Simulation summary

GdSc0.75Al0.25O3 (space group Pnma), random solid solution
functional: r²SCAN
mean nearest neighbour distances (Al–O): 1.96 Å
mean nearest neighbour distances (Sc–O): 2.09 Å